First-principles data

Task: estimate the DFT (r2SCAN) result for Li2AcReN4 (space group Pmn21).
Answer: conduction-band effective mass 2.50 m0

Task: estimate the DFT (r2SCAN) result for CeMgTcN3 (space group P21/m).
Answer: conduction-band effective mass 2.00 m0